DFT results

| Formula | Space group | System | Theory | Remark | Surface formation energy [J m⁻²] | expt. |
|---|---|---|---|---|---|---|
| wurtzite GaAs | - | (10-10)-oriented surface, 13.8 Å film | PBE+D3(BJ) | doubtful: it includes the strain energy of another functional's geometry | 0.71 | GaAs (F-43m): surface energy 0.76 J/m² (single crystal, (110) face, double cantilever beam) |
| TaSiC2 | P63mc | (11-20) surface, 6.4 Å film | RPBE | doubtful: it includes the strain energy of another functional's geometry | 1.71 | - |
| NiRu | #166 | (11-20)-oriented surface, 7.8 Å film | r2SCAN meta-GGA | - | 2.75 | - |
| β-Si<sub>3</sub>N<sub>4</sub> | #176 | (0001)-oriented surface, 7.3 Å film | DFT (PBEsol) | doubtful: it includes the strain energy of another functional's geometry | 2.88 | Si3N4 (phase not stated): mean surface energy 1.8 J/m² (powder, clean, not oxidised) |
| Zn2SSe | P3m1 | (11-20) surface, 5.8 Å film | DFT (PBEsol) | - | 0.43 | - |
| ordered Zr<sub>0.8</sub>Ti<sub>0.2</sub>C | #12 | (100)-oriented surface, 14.2 Å film | PET-MAD-S 1.6 (machine-learned potential) | - | 3.86 | - |
| In<sub>2</sub>NAs | #156 | (11-20)-oriented surface, 7.7 Å film | DFT (PBEsol) | - | 0.29 | - |
| ZrCo<sub>2</sub>Si<sub>2</sub> | #139 | (100)-oriented surface, 3.7 Å film | r2SCAN meta-GGA | doubtful: it includes the strain energy of another functional's geometry | 2.60 | - |
| Ta2CSe | Imm2 | (010) surface, 6.4 Å film | r2SCAN meta-GGA | doubtful: it includes the strain energy of another functional's geometry | 1.47 | - |
| CaPd2Ge2 | I4/mmm | (100) surface, 4.4 Å film | DFT (PBE) | - | 0.88 | - |
| SrN<sub>2</sub> | #139 | (001)-oriented surface, 12.6 Å film | DFT (PBE) | - | 0.52 | - |
| Cu<sub>2</sub>Ni | #71 | (001)-oriented surface, 11.2 Å film | DFT (PBE) | doubtful: it includes the strain energy of another functional's geometry | 1.61 | - |
| zinc-blende InP | F-43m | (110) surface, 16.9 Å film | PBEsol+D3 | doubtful: it includes the strain energy of another functional's geometry | 0.83 | surface energy 0.86 J/m² ((110) face, fracture surface energy) |
| Rb2SiF6 | Fm-3m | (110) surface, 6.1 Å film | SevenNet-l3i5 (machine-learned potential) | - | 0.17 | - |
| ZrCuSiP | P4/nmm | (100) surface, 3.6 Å film | MACE-MPA-0 (machine-learned potential) | - | 1.40 | - |
| ordered Sc<sub>0.75</sub>Al<sub>0.25</sub>N | #12 | (010)-oriented surface, 4.6 Å film | PET-MAD-S 1.6 (machine-learned potential) | - | 3.19 | - |
| ordered In<sub>0.5</sub>Ga<sub>0.5</sub>N | #156 | (11-20)-oriented surface, 6.7 Å film | PET-OMat-S (machine-learned potential) | - | 1.22 | - |
| β-Ge<sub>3</sub>N<sub>4</sub> | - | (0001)-oriented surface, 4.7 Å film | r2SCAN meta-GGA | doubtful: it includes the strain energy of another functional's geometry | 2.35 | - |
| marcasite-type RuTe2 | Pnnm | (010) surface, 16.0 Å film | r2SCAN meta-GGA | doubtful: it includes the strain energy of another functional's geometry | 1.04 | - |
| Mo<sub>2</sub>Nb | #69 | (100)-oriented surface, 4.8 Å film | WC | doubtful: it includes the strain energy of another functional's geometry | 3.43 | - |
| InAgSe<sub>2</sub> | #129 | (100)-oriented surface, 5.9 Å film | WC | doubtful: it includes the strain energy of another functional's geometry | 0.56 | - |
| PdSi | #198 | (001)-oriented surface, 4.8 Å film | MACE-MPA-0 (machine-learned potential) | - | 0.66 | - |
| monoclinic ZrO2 | P21/c | (001) surface, 5.2 Å film | rigid-ion Morse (force field) | - | 2.24 | ZrO2 (monoclinic, P21/c): mean surface energy 1.9 J/m² (surface enthalpy, derived from experimental data) |
| Mo<sub>5</sub>W<sub>2</sub> | #12 | (001)-oriented surface, 10.3 Å film | DFT (PBEsol) | - | 3.71 | - |